* Fm3̄m TiN (100) on top of Cmc2₁ BaZnF₄ (110), fit 2: r2SCAN+rVV10 with HSE06 band edges (remark: this method failed a lab check: a barrier's change between two metals on one substrate) Schottky barrier Φn 1.37 eV, Schottky barrier Φp 5.80 eV
* Fm-3m Pt(110) on Pnma Bi2S3(100): r2SCAN+rVV10 (remark: this method failed a lab check: work of separation) ideal work of separation (W_sep) 1.80 J m⁻²
* film of I4/mcm W₂B (101) on P6₃/mmc Dy (101̄0): r2SCAN+rVV10 ideal work of separation (W_sep) 3.73 J m⁻², shortest interatomic distance across the interface 2.52 Å, contact potential difference 0.950 eV
* film of P6/mmm AlB₂ (101̄2) on I4̄2d AgGaS₂ (101): r2SCAN+rVV10 (remark: this method failed a lab check: work of separation) ideal work of separation (W_sep) 1.50 J m⁻²
* GaAs–MgS heterointerface on In₀.₃₁₂₅Ga₀.₆₈₇₅As(110): HSE06+SOC (remark: this method failed a lab check: barrier for electrons) barrier height for electrons going from GaAs to MgS 0.800 eV
* film of Pm3̄m BaZrO₃ (100) on F4̄3m InP (100), fit 2: r2SCAN+rVV10 ideal work of separation (W_sep) 1.19 J m⁻², shortest interatomic distance across the interface 2.13 Å, interface dipole potential -0.562 eV
* film of Pnma HfSi (001) on Pnma P₂O₅ (100): r2SCAN+rVV10 shortest interatomic distance across the interface 2.21 Å, interface dipole potential -0.121 eV
* P6/mmm TaB2(10-11) on Pn-3m Cu2O(110): r2SCAN+rVV10 with HSE06 band edges (remark: this method failed a lab check: a barrier's change between two metals on one substrate) Schottky barrier Φn 1.06 eV, Schottky barrier Φp 0.890 eV